Calculations on a bilayer of MoSiGeN4 (N-Si-N-Mo-N-Ge-N from the bottom) on MoSi2N4 with its upper layer shifted 5/6 of the cell's long diagonal from AbBcBbA AbBcBbA stacking (sites lettered from the bottom, anions in capitals, strained to a common lattice, AbBcBbA BcCaCcB is at 1/3) with r²SCAN+rVV10 (remark: not checked against measurements) yield an energy relative to AbBcBbA BcCaCcB stacking of 39.86 meV per unit cell, an interlayer spacing between the facing atomic planes of 3.257 Å and an electrostatic potential step (vacuum above minus below) of -609.9 mV.